Computed values

## LiAl2TaO6 (No. 58)
MACE-MPA-0 (machine-learned potential) results
lowest q = 0 optical phonon frequency ν_opt (minus sign if imaginary): -274.6 cm^-1

## MgGa2 (No. 166)
HSE06 results
lowest q = 0 optical phonon frequency ν_opt (minus sign if imaginary): 126.8 cm^-1